Formula, Space group, System, Theory, Calculated band gap [eV]
orthorhombic intermetallic TiBi2, Fddd, "(100) slab, 5.7 Å thick", DFT (r2SCAN), 0.00
monoclinic Mg2Si3O8, C2/m, "(110) slab, 14.2 Å thick", hybrid DFT (HSE06), 6.17